{"formula": "β-Si3N4(0001) with 6.0 NH2 and 6.0 NH per nm²", "case": "N atom (in C12H30HfN3; bonded to 2 C and Hf; accepting an H bond from N; one of 3 alike) of the adsorbed product of the step N-H* + Hf(NEt2)4 → N-Hf(NEt2)3* + HNEt2, coverage 0.67 per nm²", "xc": "HSE06 ΔSCF on r2SCAN+rVV10 geometries", "remark": "its lab check passed, but had no case like this; the product may have lower forms", "EB(N 1s) (adsorbate-free surface E_vac = 0, calibrated to one experimental line) [eV]": 401.26, "N 1s core-level shift with respect to the substrate line [eV]": 0.83}